Computed values

* V6GaNi (Pm-3), superlattice, 1/1 stacking: PBEsol ΔH_f -0.18 eV/atom
* MnFeCo6Ga4 (Cmmm), superlattice, 2/2 stacking: r²SCAN density of states within about 0.4 eV of the Fermi energy 0.587 states/eV per atom, spin polarization near E_F -10.78 %, largest local magnetic moment (spin contribution) 3.313 μ_B
* Sc2ZnS (Cmcm): r²SCAN cell volume per atom 18.6 Å^3/atom
* ZrRu2SiGe (Pmmn), superlattice, 2/2 stacking: r²SCAN cell volume per atom 16.1 Å^3/atom
* MgCdY6Al4 (P4/mmm), 2 + 2 superlattice: HSE06 density of states within about 0.4 eV of the Fermi energy 0.413 states/eV per atom
* VCoSi (P63/mmc): HSE06 (remark: doubtful: it includes the strain energy of another functional's geometry) ΔH_f -0.32 eV/atom
* Pt2Mg3Ag3 (R-3m), superlattice, 1/1 stacking: rSCAN cell volume per atom 16.7 Å^3/atom
* AgCu3Au3In (P3m1), superlattice, 2/2 stacking: r²SCAN cell volume per atom 16.0 Å^3/atom